Simulation summary

the reaction Ta(CH3O)* → Ta* + CH3O* on Al-terminated Al3Ta(110); rev-vdW-DF2; Ta-O distance in the transition state (breaking bond): 2.81 Å; magnitude of the transition state's imaginary frequency (rigid slab): 160 cm-1; net Bader charge on the adsorbate in the transition state: -1.25 e; zero-point correction to the forward barrier: -0.02 eV